Calculated properties

Compound, System, Theory, Remark, Result
decomposition of chemisorbed or physisorbed CH3NHCH2 to surface-bound CH3NHCH and H on Al/Co-terminated CoAl(110), -, harmonic transition-state theory on r2SCAN+rVV10//rev-vdW-DF2, the same calculation in rev-vdW-DF2 missed its lab check on barriers; the slab's lower magnetic state isn't used, "log₁₀ of the forward rate constant kf (s⁻¹) at 200 °C 11.4; log₁₀ of the forward rate constant kf (s⁻¹) at 300 °C 11.8; log₁₀ of the forward rate constant kf (s⁻¹) at 400 °C 12.0; common logarithm of the rate constant of the back reaction in s⁻¹ per site, at 300 °C and unit coverages 6.4"
SiH3CH2CHCH2* dissociation to SiH2CH2CHCH2* + H* on Si-terminated PtSi(011) (cell axes ordered b < a < c), -, harmonic transition-state theory on RPBE//rev-vdW-DF2, "the saddle has no imaginary mode on a rigid slab; the barrier may be too low, as DFT didn't follow the whole path", "log₁₀ of the forward rate constant kf (s⁻¹) at 200 °C 5.0; log₁₀ of the forward rate constant kf (s⁻¹) at 300 °C 6.1; log₁₀ of the forward rate constant kf (s⁻¹) at 400 °C 6.9; common logarithm of the rate constant of the back reaction in s⁻¹ per site, at 300 °C and unit coverages 0.4; log10 γ at 300 °C, γ = reaction probability per gas-surface collision -5.7"
decomposition of adsorbed Ta(NH2)F4 to adsorbed Ta(NH2)F3 and adsorbed F on the nitrogen-terminated (10-11) face of ε-TaN, -, harmonic transition-state theory on RPBE//rev-vdW-DF2, -, "log₁₀ of the forward rate constant kf (s⁻¹) at 200 °C 10.9; log₁₀ of the forward rate constant kf (s⁻¹) at 300 °C 11.3; log₁₀ of the forward rate constant kf (s⁻¹) at 400 °C 11.5; common logarithm of the rate constant of the back reaction in s⁻¹ per site, at 300 °C and unit coverages 2.1"
splitting of Rh(C2H5)F5* into co-products RhF5* and C2H5* on the (111) face of rhodium, -, harmonic transition-state theory on r2SCAN+rVV10//rev-vdW-DF2, "the same calculation in rev-vdW-DF2 missed its lab check on barriers; the energy of spin polarization is rev-vdW-DF2's; may be too high, as its change with spin is borrowed; a much lower path may exist; the slab's lower magnetic state isn't used", log₁₀ of the forward rate constant kf (s⁻¹) at 200 °C 0.6; log₁₀ of the forward rate constant kf (s⁻¹) at 300 °C 2.6; log₁₀ of the forward rate constant kf (s⁻¹) at 400 °C 4.1
dissociation of adsorbed HCOOH into adsorbed CHOH and O on F-precovered Mo(110) (7.1 F atoms per nm²), 1.12 nm² surface supercell, harmonic transition-state theory on r2SCAN+rVV10//rev-vdW-DF2, "the same calculation in rev-vdW-DF2 missed its lab check on clean surfaces' barriers; the layer rearranges into a higher form than its reference, and a lower one may exist; the barrier may be too high, as the path starts above the reactants' lowest state", "log₁₀ of the forward rate constant kf (s⁻¹) at 200 °C 6.4; log₁₀ of the forward rate constant kf (s⁻¹) at 300 °C 7.6; log₁₀ of the forward rate constant kf (s⁻¹) at 400 °C 8.5; common logarithm of the rate constant of the back reaction in s⁻¹ per site, at 300 °C and unit coverages 0.1"
BN_ads → B_ads + N_ads on the (10-15) surface of ruthenium, -, harmonic transition-state theory on RPBE//rev-vdW-DF2, -, "log₁₀ of the forward rate constant kf (s⁻¹) at 200 °C -2.1; log₁₀ of the forward rate constant kf (s⁻¹) at 300 °C 0.5; log₁₀ of the forward rate constant kf (s⁻¹) at 400 °C 2.3; common logarithm of the rate constant of the back reaction in s⁻¹ per site, at 300 °C and unit coverages 1.7"
decomposition of adsorbed Al(acac)(CH3CH(CH2)CH3)2 to adsorbed Al(CH3CH(CH2)CH3)2 and adsorbed acetylacetonate on the Al/Sc-terminated (111) surface of Al3Sc, acac: acetylacetonate, harmonic transition-state theory on RPBE//rev-vdW-DF2, "DFT didn't follow the whole path; the reactant is unbound in this method, so this means little", log₁₀ of the forward rate constant kf (s⁻¹) at 200 °C 9.5; log₁₀ of the forward rate constant kf (s⁻¹) at 300 °C 10.2; log₁₀ of the forward rate constant kf (s⁻¹) at 400 °C 10.7
elementary step CHCHCCHCHC* → CCHCHCCHC* + H* over the silicon-terminated (021) facet of C49-phase TiSi2 (axis convention a < c < b), -, harmonic transition-state theory on optB88-vdW//rev-vdW-DF2, the same calculation in rev-vdW-DF2 missed its lab check on barriers; the surface itself rearranges, log₁₀ of the forward rate constant kf (s⁻¹) at 200 °C 5.6; log₁₀ of the forward rate constant kf (s⁻¹) at 300 °C 7.0; log₁₀ of the forward rate constant kf (s⁻¹) at 400 °C 8.1